Simulation summary

LDA predicts that SrMg₂Pt in Cmcm (remark: doubtful: it includes the strain energy of another functional's geometry) has a ΔEf of -0.61 eV atom⁻¹.
optPBE-vdW predicts that CaAu₂GaAl in P4/nmm (remark: doubtful: it includes the strain energy of another functional's geometry) has a ΔEf of -0.63 eV atom⁻¹.
PBEsol gives Eu₂Zn₃In in Cm a ΔEf of -0.37 eV atom⁻¹.
MACE-MPA-0 (machine-learned potential) predicts that Ca6Pt5Au in Immm has a ΔEf of -0.87 eV atom⁻¹.
HSE06 predicts that HfPt₈ in I4/mmm (remark: doubtful: it includes the strain energy of another functional's geometry) has a ΔEf of -0.62 eV atom⁻¹.
MACE-MPA-0 (machine-learned potential) gives KRbSn₂O₃ in R-3m a ΔEf of -1.55 eV atom⁻¹.
LDA predicts that NiPt₃S₄ in Fmmm (remark: doubtful: it includes the strain energy of another functional's geometry) has a ΔEf of -0.47 eV atom⁻¹.
LDA predicts that Ti₆SnPb in F4₁32 (remark: doubtful: it includes the strain energy of another functional's geometry) has a ΔEf of -0.24 eV atom⁻¹.